Computed values

WMoTeS3, sheet; DFT-PBE; formation enthalpy: -0.65 eV per atom
orthorhombic GeSi5 (space group Imm2, orthorhombic); DFT-PBE; formation enthalpy: 0.02 eV per atom
rhombohedral Zr5Al2C3 (space group R-3m, rhombohedral), neutral vacant Zr site (site 1 of 3), 30 atoms per supercell; DFT-PBEsol; average outward displacement of the defect's nearest neighbors: 0.154 angstrom; maximum host-atom displacement Δr_max: 0.156 angstrom
SnGeS2 (space group P21/m), sheet, 1 layer; DFT (r2SCAN) (remark: doubtful: it includes the strain energy of another functional's geometry); formation enthalpy: -0.34 eV per atom
In2Sb2Te5Se, ultrathin sheet; DFT-PBEsol; formation enthalpy: -0.18 eV per atom
tetragonal LaRuSi3 (space group I4mm, tetragonal), (100) face, t_film = 8.5 Å; rev-vdW-DF2; workfunction: 4.21 eV
rhombohedral CdZn4S4Se (space group R3m, rhombohedral); Stillinger-Weber (force field); second-order elastic constant C44: 30.60 GPa; Poisson's ratio (Voigt–Reuss–Hill average): 0.316; isotropic aggregate VP: 5.285 km/s; aggregate shear-wave velocity VS: 2.739 km/s; θD^el: 328.8 K
NaCl-type ScS; DFT-PBEsol; average DOS within approximately ±0.2 eV of the Fermi level: 0.504 states/eV per atom; mean Fermi velocity ⟨vF⟩: 7.551 10⁵ m/s
Bi, (0001)-oriented slab, approx. thickness 8 Å, Sn instead of the outermost Bi; PBE+D3(BJ)+SOC; theoretical energy band gap: 0.00 eV
monoclinic Ni8GeSi3 (space group Pm, monoclinic), neutral vacant Ni site (site 2 of 8), 24-atom cell, chemical potentials of the pure elements; SevenNet-0 (machine-learned potential); defect formation energy: 0.89 eV
monoclinic Ni2GeSi (space group P21/m, monoclinic), (010) face, t_film = 6.9 Å; DFT-PBE; average DOS within approximately ±0.2 eV of the Fermi level: 0.450 states/eV per atom
cubic BeFeCoSi (space group F-43m, cubic); SevenNet-0 (machine-learned potential); min. optical phonon freq. at Γ (imag. as negative): 120.4 1/cm
orthorhombic MnFe3Co4B4 (space group Amm2, orthorhombic); PET-OMat-S (machine-learned potential); isotropic shear modulus μ (Hill approximation): 126.2 GPa; Hill Young's modulus EH: 314.9 GPa; Γ-point frequency of the computational cell's topmost phonon branch: 556.2 1/cm; FeCoB–MnCoB mixing energy (Fmmm endmembers as reference): 10.49 meV/atom; Poisson's ratio (Voigt–Reuss–Hill average): 0.247; isotropic aggregate VP: 6.911 km/s
ZrTaSnS6, ultrathin sheet; DFT-PBE; average DOS within approximately ±0.4 eV of the Fermi level: 0.260 states/eV per atom
Sn3SeTe2 (space group C2/m), (010) surface, 13.1 Å film; DFT (r2SCAN); theoretical minimum vertical band gap: 0.696 eV
monoclinic InGaSe2 (space group Cm, monoclinic); MACE-MPA-0+D3(BJ) (machine-learned potential); formation enthalpy: -0.55 eV per atom